Computed values

Within DFT (LDA), a C-for-N substitution in Zn4P6N12Se (I-43m) (1 in every 24 substituted) is found to have a total magnetic moment per cell of 1 μB and a largest local magnetic moment (spin contribution) of 0.704 μB.